Relaxed structures from a DFT study of these cases:
- C on O's site with added H near the interface of amorphous Al2O3 on amorphous InGaZn4O7
- C on O's site near the interface of amorphous Al2O3 on amorphous InGaZn4O7

They can include metastable forms and reference structures, such as a clean host or a free molecule. Learned potentials proposed many of the starting structures, and made any amorphous part.

A periodic cell (Al52CGa11HIn11O154Zn44, charge +4, net moment 1 μB), relaxed in r2SCAN:
274
Lattice="11 0 0 0 11 0 0 0 25.5228" pbc="T T T"
O 2.225 0.315 0.035
Zn 0.58 1.337 0.037
Al 3.663 1.345 0.014
Zn 3.661 4.348 0.074
Zn 2.494 6.788 0.067
O 5.664 3.983 0.157
Al 10.684 4.617 0.325
O 8.576 7.658 0.253
Zn 5.085 8.616 0.325
Zn 10.601 7.897 0.387
Ga 6.699 0.538 0.49
In 7.378 5.724 0.483
O 7.053 9.762 0.57
O 3.22 8.77 0.728
Zn 8.68 2.405 1.371
O 3.057 5.605 1.425
O 6.032 7.186 1.383
O 10.479 1.625 1.744
O 4.05 1.913 1.667
In 7.776 8.505 2.036
O 6.953 1.391 2.133
O 7.839 4.125 2.076
O 10.815 4.562 2.147
O 0.757 7.625 2.132
In 5.79 3.223 2.263
Zn 4.511 6.515 2.392
Zn 1.4 5.774 2.515
Zn 2.318 8.826 2.479
Zn 10.814 10.922 2.551
O 9.541 9.513 2.927
Ga 3.104 0.972 2.954
O 1.744 10.664 2.954
Zn 0.359 2.768 3.129
O 4.975 4.884 3.346
O 8.348 6.92 3.35
In 9.108 4.919 3.618
Zn 10.548 7.8 3.625
O 3.734 7.903 3.554
O 4.456 0.009 3.78
O 2.197 2.402 3.764
O 6.951 9.28 3.818
Zn 6.331 0.713 3.856
Zn 5.008 9.118 4.292
O 5.459 2.488 4.397
O 2.109 5.454 4.382
In 3.504 3.797 4.611
Ga 8.924 10.314 4.563
O 10.459 0.383 4.685
O 10.268 3.367 4.706
Zn 5.796 5.63 4.921
Ga 7.698 7.84 4.858
O 0.986 8.486 4.901
Zn 1.178 10.427 4.947
O 10.246 6.265 4.964
Zn 2.63 7.305 5.071
O 7.601 4.614 5.22
O 7.717 0.537 5.283
Zn 4.328 0.497 5.718
In 0.547 4.813 5.681
O 8.994 8.845 5.715
O 6.364 7.154 5.814
Zn 9.572 1.781 5.871
H 8.034 5.041 5.976
O 5.175 9.746 6.11
O 2.486 0.157 6.173
In 6.432 3.075 6.249
O 4.719 4.493 6.158
O 1.875 3.5 6.631
In 10.786 7.94 6.569
O 3.339 7.729 6.814
Zn 6.728 10.743 6.856
Zn 1.581 1.582 6.996
O 5.447 1.398 7.104
O 8.29 2.5 7.271
Zn 5.37 8.165 7.274
O 0.754 6.131 7.401
Zn 2.8 9.563 7.421
O 10.769 1.326 7.522
O 0.882 9.215 7.752
O 8.616 6.066 7.872
Zn 4.653 5.061 7.984
C 8.99 7.204 7.952
Zn 2.447 6.852 8.254
O 6.335 4.095 8.381
O 6.636 9.603 8.41
Ga 1.938 3.791 8.481
Zn 4.223 1.18 8.616
Zn 9.846 2.635 8.575
O 5.392 6.761 8.648
Zn 0.104 10.71 8.614
Zn 6.998 2.342 8.849
O 2.526 2.091 8.893
O 3.813 10.303 8.937
Zn 10.752 5.798 9.011
O 3.048 5.067 9.13
O 0.219 3.929 9.295
Zn 6.858 5.59 9.444
In 8.091 8.718 9.572
O 9.514 10.251 9.671
O 5.719 1.38 9.974
O 2.624 7.627 10.006
O 8.615 2.209 10.123
Zn 5.611 10.273 10.092
Zn 4.771 7.343 10.325
O 1.131 10.986 10.287
O 10.59 7.023 10.39
O 7.54 6.961 10.546
In 2.8 9.685 10.734
Ga 8.61 0.449 10.812
In 2.108 1.703 11.003
Ga 1.233 7.253 11.173
O 7.302 10.212 11.18
O 6.55 3.931 11.327
Zn 3.433 5.032 11.325
O 4.737 8.956 11.333
Ga 5.351 2.447 11.43
Zn 0.351 4.383 11.444
Zn 10.763 9.996 11.437
O 3.668 3.151 11.473
Ga 8.312 3.495 11.479
O 9.497 4.846 11.678
O 3.496 0.372 11.82
Zn 9.027 6.907 11.794
O 4.871 6.158 11.939
O 1.22 8.849 12.043
O 0.676 2.656 12.149
O 1.689 5.686 12.074
O 9.746 0.454 12.22
O 9.428 8.679 12.569
Zn 6.408 5.386 12.803
O 8.395 2.52 13.03
Zn 4.766 7.874 13.033
Zn 7.768 9.606 13.028
O 5.64 1.585 13.119
Ga 10.199 1.969 13.228
Al 4.12 0.506 13.44
O 8.03 6.228 13.584
Zn 0.001 8.589 13.704
Zn 9.663 5.272 13.828
O 2.993 7.509 13.841
Zn 4.314 3.26 14.145
Al 1.993 6.046 14.057
O 6.406 8.342 14.073
Ga 7.013 2.366 14.237
Zn 1.615 2.648 14.188
O 2.717 4.396 14.213
O 0.181 6.653 14.151
O 3.234 1.643 14.338
O 6.174 4.08 14.314
O 4.244 9.943 14.325
O 0.286 1.193 14.408
O 10.477 3.675 14.362
O 7.217 10.688 14.57
O 1.242 9.587 14.836
Al 2.863 8.879 14.943
Al 7.607 7.316 14.975
Al 5.814 9.775 15.255
Al 0.381 10.958 15.579
O 7.787 1.879 15.817
O 9.137 7.786 15.794
O 1.74 5.982 15.925
O 9.708 10.393 15.929
Al 8.131 0.169 15.996
O 4.314 5.696 15.977
Al 0.108 6.733 16.012
Al 10.743 3.747 16.104
Al 2.919 4.459 16.147
Al 5.882 4.788 16.075
O 1.479 3.235 16.242
O 4.625 3.25 16.172
O 6.799 6.385 16.191
O 5.351 0.153 16.54
O 10.07 5.387 16.518
O 3.204 8.38 16.583
O 6.48 8.915 16.668
O 7.385 4.154 16.986
Al 9.742 8.955 16.98
O 0.887 0.512 17.083
Al 4.848 1.777 17.122
O 0.342 8.182 17.066
O 9.842 2.848 17.249
Al 3.553 6.505 17.417
Al 1.611 1.977 17.531
Al 8.567 5.334 17.544
Al 7.951 2.526 17.568
O 7.754 0.035 17.743
Al 6.452 7.459 17.777
Al 1.933 8.643 17.832
O 3.286 1.528 17.925
O 3.053 4.745 17.908
Al 6.109 10.25 17.973
O 6.168 2.328 18.226
O 5.069 6.523 18.405
O 7.82 6.604 18.532
O 2.449 7.194 18.623
O 9.486 9.438 18.667
O 2.238 10.033 18.834
O 1.098 2.934 18.918
O 5.967 8.81 19.035
O 8.789 1.912 19.133
Al 10.21 3.064 19.117
O 9.2 4.576 19.094
Al 3.339 0.344 19.244
O 5.099 0.125 19.311
Al 8.961 0.149 19.256
Al 2.504 4.176 19.453
Al 5.747 3.112 19.73
O 3.936 3.118 20.085
O 6.476 4.702 20.062
O 1.153 5.283 20.064
Al 8.207 5.629 20.141
Al 5.212 5.941 20.07
O 0.742 8.408 20.139
Al 10.016 8.517 20.063
O 10.697 0.249 20.269
Al 2.03 6.955 20.32
Al 1.207 10.141 20.413
O 9.338 7.011 20.458
Al 5.033 8.673 20.541
O 3.59 5.602 20.635
O 7.768 10.799 20.567
O 2.464 0.439 20.793
Al 6.117 0.353 20.834
O 10.555 3.022 20.965
O 3.306 8.367 20.958
O 5.889 2.066 21.151
O 5.857 7.19 21.167
Al 0.596 4.357 21.422
Al 10.771 1.417 21.682
O 9.546 9.192 21.661
O 5.317 9.998 21.656
Al 4.226 2.627 21.825
O 8.404 5.547 22.013
O 2.208 3.764 22.073
O 1.834 6.64 22.128
Al 9.039 7.298 22.181
Al 8.411 10.475 22.239
O 0.983 10.062 22.366
O 9.27 1.103 22.544
Al 3.307 5.364 22.488
Al 2.375 0.317 22.582
Al 2.958 8.111 22.712
O 3.969 1.162 22.803
O 4.707 4.081 22.784
O 6.864 0.323 23.026
O 1.084 1.606 22.999
O 10.824 4.825 22.968
Al 5.967 7.262 23.028
O 7.651 7.928 23.016
O 4.2 6.883 23.163
Al 8.999 4.567 23.303
O 10.419 7.502 23.307
O 7.587 3.375 23.351
Al 10.628 9.322 23.364
Al 5.102 10.585 23.378
Al 7.931 1.661 23.538
O 3.286 9.859 23.498
Al 0.798 6.374 23.621
Al 1.686 3.295 23.787
Al 6.066 4.2 23.883
O 8.98 9.931 23.924
O 2.351 5.136 24.112
O 6.498 5.877 24.086
O 5.795 8.882 24.095
O 1.903 7.906 24.179
Al 7.725 8.863 24.554
O 3.067 2.756 24.773
Al 2.139 9.571 24.999
O 5.097 0.415 25.097
O 0.438 3.211 25.115
O 9.07 4.746 25.101
O 0.31 9.585 25.106
O 8.05 1.538 25.277
O 0.403 6.153 25.422

A periodic cell (Al52CGa11HIn11O154Zn44, charge +4, net moment 1 μB), relaxed in r2SCAN:
274
Lattice="11 0 0 0 11 0 0 0 25.5228" pbc="T T T"
O 2.221 0.324 -0.002
Zn 0.579 1.339 0.061
O 5.603 3.98 0.069
Zn 2.388 6.893 0.246
Al 10.671 4.616 0.334
O 8.57 7.645 0.324
In 7.397 5.736 0.45
Zn 10.585 7.908 0.436
Zn 5.105 8.609 0.365
Ga 6.676 0.485 0.528
O 7.045 9.713 0.638
O 3.236 8.795 0.747
Zn 8.661 2.4 1.332
O 3.047 5.577 1.432
O 6.019 7.139 1.405
O 4.013 1.927 1.615
O 10.433 1.592 1.733
O 7.792 4.106 1.969
O 6.879 1.443 2.137
In 5.724 3.226 2.074
O 0.898 7.606 2.135
O 10.768 4.554 2.155
In 7.728 8.422 2.174
Zn 4.521 6.416 2.422
Zn 1.385 5.713 2.533
Zn 10.728 10.865 2.53
Zn 2.472 8.866 2.559
Ga 3.078 0.936 2.878
O 9.588 9.347 2.913
O 1.682 10.651 2.903
Zn 0.339 2.762 3.085
O 4.945 4.707 3.331
O 8.154 6.794 3.467
In 8.953 4.799 3.637
Zn 10.693 7.837 3.627
O 3.853 7.851 3.594
O 4.386 10.822 3.569
O 2.151 2.363 3.714
O 7.034 9.667 3.728
Zn 6.28 0.565 3.77
O 2.072 5.459 4.404
Zn 5.26 8.96 4.398
Ga 8.759 10.218 4.529
O 10.375 0.285 4.611
In 3.438 3.753 4.628
O 5.07 2.178 4.7
O 10.284 3.389 4.69
Zn 5.87 5.628 4.842
O 1.068 8.496 4.947
Zn 1.155 10.467 4.88
O 10.156 6.356 4.985
O 7.482 4.511 5.141
Zn 2.709 7.295 5.08
Ga 8.112 7.264 5.294
O 7.777 0.648 5.374
Zn 4.26 0.525 5.468
O 6.268 7.375 5.532
In 0.495 4.864 5.677
O 9.024 8.839 5.75
Zn 9.597 1.719 5.76
O 2.473 0.178 6.136
O 4.681 4.582 6.106
O 5.123 9.902 6.136
In 6.345 3.103 6.158
O 1.836 3.53 6.625
In 10.835 8.043 6.609
O 3.411 7.741 6.827
H 8.581 3.792 6.919
Zn 6.746 10.794 6.852
Zn 1.588 1.606 6.983
O 8.607 2.861 7.189
C 8.812 6.569 7.203
Zn 5.437 8.2 7.223
Zn 2.924 9.614 7.346
O 5.842 1.504 7.417
O 0.72 6.185 7.402
O 10.772 1.267 7.5
Zn 4.682 5.172 7.909
O 8.889 5.593 7.893
O 1.006 9.164 7.851
Zn 2.395 6.938 8.238
O 6.36 4.159 8.342
O 6.686 9.546 8.364
Ga 2.014 3.831 8.463
Zn 4.299 1.207 8.584
Zn 10.009 2.6 8.641
O 5.475 6.815 8.631
Zn 0.173 10.692 8.601
O 2.597 2.118 8.856
Zn 6.883 2.414 8.903
O 3.857 10.345 8.932
Zn 10.699 5.778 9.024
O 3.095 5.132 9.1
O 0.318 3.93 9.332
Zn 6.853 5.593 9.464
In 8.098 8.774 9.622
O 9.539 10.262 9.629
O 8.587 2.224 10.036
O 2.668 7.662 10.005
O 5.702 1.364 10.1
Zn 5.624 10.302 10.084
O 1.153 0.033 10.275
Zn 4.742 7.392 10.268
O 7.748 6.944 10.397
O 10.638 7.049 10.375
In 2.821 9.73 10.723
Ga 8.621 0.477 10.767
In 2.136 1.746 10.983
Ga 1.27 7.279 11.161
O 7.334 10.219 11.162
O 6.56 3.947 11.316
Zn 3.474 5.077 11.28
O 4.762 8.986 11.319
Ga 8.322 3.496 11.448
Zn 0.4 4.4 11.447
Zn 10.795 10.036 11.433
Ga 5.34 2.468 11.497
O 3.668 3.195 11.483
O 9.527 4.83 11.653
Zn 9.109 6.912 11.786
O 3.463 0.396 11.867
O 4.931 6.196 11.884
O 1.244 8.88 12.026
O 1.729 5.712 12.061
O 9.77 0.508 12.154
O 0.704 2.673 12.163
O 9.448 8.712 12.543
Zn 6.415 5.392 12.814
O 8.383 2.515 12.998
Zn 4.781 7.895 13.011
Zn 7.79 9.621 13.034
O 5.62 1.613 13.178
Ga 10.204 1.993 13.218
Al 4.102 0.514 13.48
O 8.051 6.253 13.55
Zn 0.024 8.604 13.685
Zn 9.665 5.271 13.818
O 3.011 7.513 13.828
Al 2 6.053 14.038
O 0.179 6.662 14.115
O 6.426 8.354 14.06
Ga 7.027 2.393 14.249
Zn 1.618 2.637 14.19
Zn 4.313 3.259 14.187
O 2.718 4.399 14.211
O 6.186 4.103 14.316
O 4.256 9.939 14.333
O 0.275 1.18 14.388
O 3.229 1.638 14.404
O 10.454 3.667 14.361
O 7.232 10.698 14.568
O 1.256 9.588 14.833
Al 2.875 8.873 14.946
Al 7.621 7.323 14.965
Al 5.831 9.782 15.258
Al 0.385 10.959 15.575
O 7.801 1.888 15.819
O 9.162 7.784 15.778
O 1.718 5.992 15.896
O 9.713 10.392 15.931
Al 8.14 0.177 16.002
O 4.305 5.705 15.976
Al 0.087 6.751 15.987
Al 10.738 3.75 16.103
Al 2.891 4.49 16.142
Al 5.88 4.799 16.087
O 1.472 3.244 16.236
O 4.655 3.259 16.185
O 6.796 6.396 16.172
O 5.364 0.156 16.543
O 10.068 5.391 16.501
O 3.21 8.377 16.587
O 6.51 8.922 16.664
O 7.387 4.162 16.99
Al 9.745 8.956 16.985
O 0.889 0.527 17.073
Al 4.858 1.781 17.131
O 0.346 8.186 17.06
O 9.839 2.859 17.253
Al 3.568 6.513 17.43
Al 1.621 1.985 17.53
Al 7.951 2.531 17.578
Al 8.582 5.328 17.55
O 7.761 0.044 17.747
Al 6.463 7.462 17.772
Al 1.934 8.645 17.834
O 3.292 1.525 17.923
O 3.037 4.76 17.899
Al 6.117 10.257 17.983
O 6.177 2.328 18.237
O 5.089 6.507 18.401
O 7.833 6.607 18.518
O 2.46 7.202 18.629
O 9.484 9.437 18.671
O 2.235 10.04 18.833
O 1.101 2.941 18.915
O 5.955 8.805 19.024
O 8.793 1.914 19.139
Al 10.214 3.064 19.119
O 9.211 4.582 19.098
O 5.105 0.124 19.322
Al 8.96 0.15 19.267
Al 3.344 0.345 19.25
Al 2.51 4.191 19.455
Al 5.748 3.108 19.745
O 3.937 3.121 20.068
O 6.486 4.7 20.068
O 1.151 5.292 20.064
Al 8.213 5.632 20.145
Al 5.222 5.94 20.075
O 0.739 8.411 20.137
Al 10.012 8.526 20.077
O 10.693 0.242 20.275
Al 2.03 6.966 20.325
Al 1.21 10.14 20.42
O 9.32 7.026 20.466
Al 5.03 8.671 20.54
O 3.591 5.605 20.619
O 7.769 10.79 20.575
O 2.467 0.436 20.8
Al 6.119 0.351 20.864
O 10.55 3.017 20.963
O 3.304 8.367 20.961
O 5.868 2.063 21.164
O 5.874 7.194 21.163
Al 0.602 4.347 21.41
Al 10.756 1.412 21.687
O 9.55 9.188 21.683
O 5.312 9.985 21.664
Al 4.182 2.63 21.821
O 2.22 3.745 22.043
O 8.429 5.533 22.012
O 1.839 6.649 22.129
Al 9.048 7.287 22.2
Al 8.406 10.457 22.258
O 0.981 10.057 22.378
Al 3.306 5.369 22.477
Al 2.364 0.315 22.594
O 9.26 1.091 22.556
O 4.701 4.091 22.75
Al 2.967 8.102 22.726
O 3.956 1.162 22.819
O 6.853 0.31 23.008
O 1.066 1.61 22.987
O 10.852 4.789 22.974
Al 5.975 7.269 23.032
O 4.214 6.874 23.144
O 7.667 7.918 23.05
O 7.592 3.361 23.342
Al 9.021 4.538 23.29
O 10.437 7.485 23.315
Al 10.629 9.309 23.384
Al 5.099 10.562 23.39
Al 7.911 1.644 23.544
O 3.288 9.847 23.501
Al 0.833 6.368 23.648
Al 1.645 3.303 23.768
Al 6.066 4.202 23.836
O 8.976 9.919 23.953
O 2.317 5.132 24.081
O 6.508 5.871 24.066
O 5.802 8.873 24.117
O 1.929 7.886 24.209
Al 7.733 8.847 24.608
O 3.039 2.771 24.733
Al 2.145 9.57 25.008
O 5.094 0.403 25.094
O 0.427 3.207 25.131
O 9.078 4.742 25.076
O 0.315 9.563 25.122
O 8.002 1.498 25.282
O 0.392 6.158 25.447
Al 3.657 1.361 25.473
Zn 3.605 4.409 25.507

A periodic cell (Al52CGa11HIn11O154Zn44, charge +3), relaxed in r2SCAN:
274
Lattice="11 0 0 0 11 0 0 0 25.5228" pbc="T T T"
Zn 0.586 1.351 0.082
O 5.607 3.988 0.079
Al 10.676 4.619 0.341
Zn 2.318 6.962 0.348
O 8.57 7.647 0.34
Zn 10.571 7.914 0.416
Zn 5.109 8.616 0.385
Ga 6.681 0.49 0.545
In 7.398 5.732 0.457
O 7.049 9.716 0.657
O 3.245 8.838 0.762
Zn 8.658 2.419 1.347
O 3.048 5.589 1.433
O 6.033 7.142 1.415
O 4.021 1.938 1.609
O 10.434 1.612 1.74
O 7.801 4.128 1.981
O 6.885 1.458 2.146
In 5.725 3.239 2.095
O 0.946 7.6 2.089
O 10.782 4.568 2.158
In 7.733 8.418 2.207
Zn 4.526 6.419 2.424
Zn 10.718 10.883 2.537
Zn 1.406 5.696 2.572
Zn 2.484 8.91 2.589
Ga 3.092 0.96 2.882
O 9.604 9.348 2.908
O 1.682 10.696 2.877
Zn 0.347 2.775 3.099
O 4.938 4.718 3.34
O 8.175 6.827 3.54
Zn 10.714 7.836 3.57
O 3.872 7.872 3.569
O 4.386 10.84 3.577
O 2.166 2.386 3.715
In 8.969 4.839 3.656
O 7.055 9.702 3.732
Zn 6.291 0.586 3.794
O 2.11 5.457 4.422
Zn 5.275 8.977 4.405
O 10.377 0.3 4.603
Ga 8.77 10.215 4.553
O 5.115 2.192 4.688
O 10.291 3.408 4.688
In 3.458 3.747 4.666
O 1.145 8.547 4.836
Zn 5.859 5.646 4.856
O 10.28 6.395 4.942
Zn 1.176 10.521 4.867
O 7.47 4.536 5.11
Zn 2.753 7.295 5.059
O 7.791 0.652 5.402
Ga 8.075 7.238 5.402
Zn 4.274 0.556 5.487
O 6.203 7.42 5.501
In 0.512 4.867 5.698
Zn 9.596 1.737 5.764
O 9.061 8.834 5.77
O 2.481 0.21 6.135
O 4.713 4.566 6.129
O 5.127 9.928 6.132
In 6.405 3.108 6.172
In 10.929 8.034 6.477
O 1.841 3.521 6.631
O 3.372 7.756 6.819
Zn 6.734 10.823 6.885
Zn 1.564 1.589 7.033
H 8.634 3.856 6.957
O 8.595 2.903 7.149
Zn 5.383 8.239 7.228
C 8.586 6.705 7.325
O 5.807 1.529 7.412
O 0.707 6.218 7.404
Zn 2.876 9.624 7.357
O 10.735 1.268 7.502
O 8.973 5.61 7.753
O 0.955 9.21 7.774
Zn 4.707 5.142 7.941
Zn 2.417 6.897 8.242
O 6.404 4.184 8.38
O 6.718 9.569 8.38
Ga 2.002 3.811 8.478
Zn 4.272 1.139 8.605
Zn 9.952 2.593 8.647
O 5.464 6.821 8.591
Zn 0.094 10.679 8.609
O 2.568 2.089 8.856
In 8.384 8.447 8.922
O 3.879 10.273 8.915
Zn 6.802 2.412 8.954
Zn 10.61 5.767 8.987
O 3.099 5.104 9.098
O 0.293 3.927 9.309
Zn 6.894 5.62 9.486
O 9.476 10.126 9.62
O 8.537 2.17 9.994
O 2.666 7.638 9.996
O 5.611 1.342 10.084
Zn 5.77 10.191 10.092
O 1.172 10.977 10.222
Zn 4.815 7.379 10.269
O 10.61 7.004 10.382
O 7.672 7.055 10.364
Ga 8.59 0.381 10.73
In 2.851 9.705 10.716
In 2.093 1.705 10.982
Ga 1.259 7.255 11.136
Zn 3.469 5.047 11.302
O 4.765 8.958 11.329
Ga 8.297 3.411 11.433
O 6.533 3.871 11.352
Zn 0.358 4.406 11.402
Zn 10.769 9.971 11.377
O 7.2 10.477 11.377
Ga 5.298 2.407 11.513
O 3.633 3.161 11.488
O 9.473 4.78 11.614
Zn 9.007 7.052 11.732
O 3.405 0.37 11.911
O 4.933 6.168 11.882
O 9.897 0.583 11.97
O 1.234 8.853 12.008
O 1.714 5.696 12.055
O 0.734 2.709 12.179
O 9.444 8.769 12.592
Zn 6.426 5.352 12.797
O 8.378 2.447 13.002
Zn 4.786 7.869 13.01
Zn 7.737 9.637 13.022
O 5.559 1.624 13.231
Ga 10.21 1.975 13.167
Al 4.054 0.505 13.516
O 8.048 6.27 13.514
Zn 9.673 5.274 13.7
Zn 0.037 8.614 13.673
O 3.009 7.504 13.827
Al 1.985 6.049 14.015
O 0.168 6.664 14.099
O 6.414 8.35 14.079
Zn 1.601 2.654 14.167
Zn 4.308 3.23 14.199
O 2.733 4.405 14.209
Ga 7.024 2.371 14.252
O 10.437 3.683 14.337
O 6.205 4.096 14.33
O 0.24 1.183 14.384
O 4.245 9.932 14.357
O 3.184 1.622 14.455
O 7.224 10.696 14.607
O 1.261 9.59 14.84
Al 7.63 7.314 14.946
Al 2.874 8.858 14.949
Al 5.824 9.777 15.267
Al 0.385 10.966 15.569
O 7.79 1.888 15.84
O 9.16 7.784 15.784
O 1.707 5.997 15.877
Al 8.141 0.178 16.02
O 4.313 5.711 15.983
Al 0.069 6.751 15.966
O 9.717 10.398 15.953
Al 10.717 3.761 16.077
Al 2.879 4.511 16.127
Al 5.885 4.796 16.08
O 1.457 3.263 16.225
O 4.662 3.261 16.191
O 6.821 6.39 16.175
O 10.063 5.396 16.511
O 5.347 0.154 16.562
O 3.207 8.364 16.593
O 6.478 8.915 16.682
O 7.377 4.166 17.012
Al 9.749 8.954 16.989
O 0.897 0.538 17.064
Al 4.857 1.783 17.134
O 0.345 8.178 17.062
O 9.837 2.868 17.246
Al 3.575 6.52 17.433
Al 1.621 2.002 17.51
Al 8.576 5.338 17.546
Al 7.949 2.541 17.58
O 7.753 0.025 17.762
Al 6.466 7.46 17.777
Al 1.929 8.639 17.833
O 3.289 1.537 17.93
O 3.028 4.77 17.891
Al 6.104 10.249 17.988
O 6.176 2.322 18.25
O 5.093 6.508 18.41
O 7.834 6.611 18.532
O 2.466 7.207 18.64
O 9.489 9.434 18.679
O 2.225 10.038 18.832
O 1.103 2.948 18.907
O 5.964 8.804 19.044
O 8.8 1.911 19.131
Al 10.217 3.069 19.106
O 9.211 4.584 19.099
Al 3.333 0.346 19.245
O 5.092 0.116 19.332
Al 8.954 0.146 19.266
Al 2.506 4.193 19.442
Al 5.746 3.113 19.749
O 3.936 3.135 20.067
O 6.489 4.702 20.079
O 1.16 5.295 20.073
Al 8.218 5.633 20.148
Al 5.229 5.946 20.084
Al 10.016 8.527 20.086
O 0.742 8.41 20.152
O 10.693 0.239 20.282
Al 2.041 6.97 20.335
Al 1.21 10.14 20.425
O 9.325 7.027 20.477
O 3.598 5.617 20.628
Al 5.037 8.675 20.554
O 7.768 10.8 20.585
O 2.468 0.436 20.802
Al 6.113 0.355 20.86
O 10.553 3.015 20.955
O 3.312 8.375 20.974
O 5.858 2.064 21.167
O 5.883 7.197 21.175
Al 0.609 4.339 21.41
Al 10.756 1.414 21.687
O 9.549 9.192 21.692
O 5.324 9.989 21.677
Al 4.168 2.64 21.823
O 2.233 3.736 22.039
O 8.434 5.532 22.019
O 1.847 6.66 22.137
Al 9.054 7.286 22.212
Al 8.405 10.463 22.267
O 0.984 10.062 22.385
Al 3.312 5.373 22.481
Al 2.365 0.32 22.599
O 9.264 1.095 22.566
Al 2.977 8.102 22.742
O 3.954 1.169 22.825
O 4.706 4.095 22.753
O 6.859 0.314 23.026
O 1.067 1.618 22.982
O 10.859 4.782 22.972
Al 5.982 7.269 23.043
O 4.223 6.873 23.15
O 7.676 7.915 23.068
Al 9.028 4.536 23.295
O 10.45 7.488 23.318
O 7.595 3.36 23.35
Al 10.632 9.314 23.386
Al 5.107 10.566 23.4
O 3.296 9.85 23.503
Al 7.918 1.645 23.56
Al 0.853 6.369 23.659
Al 1.65 3.31 23.769
Al 6.068 4.201 23.845
O 8.978 9.92 23.962
O 2.311 5.127 24.07
O 6.515 5.869 24.071
O 5.808 8.874 24.131
O 1.947 7.884 24.232
Al 7.733 8.851 24.625
O 3.05 2.789 24.733
Al 2.154 9.582 25.009
O 5.103 0.411 25.1
O 0.434 3.212 25.136
O 9.083 4.739 25.08
O 0.321 9.566 25.12
O 8.011 1.5 25.297
O 0.382 6.161 25.441
O 2.224 0.343 25.492
Al 3.665 1.376 25.468
Zn 3.599 4.44 25.502
